DFT results

RPBE on rescaled r2SCAN geometries predicts that a freestanding (111) thin film (t = 0.66 nm) of rhodium metal (Rh) in Fm-3m (3 atomic planes, ordered array of 8 O adatoms per nm² on the upper surface, at 300 K, current flow in the [1-21] direction) (remark: not checked against measurements; functionals differ widely on its moments) has a ballistic conductance per width (Fermi level shifted by -0.2 eV) of 13.3 G₀/nm, a ballistic conductance per width (Fermi level shifted by -0.1 eV) of 13.2 G₀/nm, a ballistic conductance per width (Fermi level shifted by +0.1 eV) of 12.5 G₀/nm and a ballistic conductance per width (Fermi level shifted by +0.2 eV) of 12.5 G₀/nm.